Calculated properties

Compound; Space group; System; Theory; Result
V2ZrH4; Fd-3m, no. 227; nonmagnetic calculation; r²SCAN; "density 5.48 g/cm³; cohesive energy 3.86 eV/atom; states at Fermi level 0.651 per eV per atom"
sp-beryllium phosphorus nitride; -; -; r²SCAN; "density 3.98 g/cm³; energy above competing phases 259 meV/atom; cohesive energy 4.84 eV/atom"